PBEsol on HSE06 geometries run on ordered Hf0.5Zr0.5O2 (Pc), Y_{Zr}-W_{Hf} associate, polar orthorhombic phase, Hf and Zr in alternate (001) planes, charge -1, spin 1, about C1 symmetry, nucleus: Zr with 7 O at 2.04 to 2.25 Å, 3.44 Å from the atom with the most spin (remark: hardly checked against measurements for such a metal; the isotropic part is numerically unsure by about 3 MHz; the isotropic part lacks core polarization) finished: isotropic component of the ⁹¹Zr hyperfine tensor = -7.56 MHz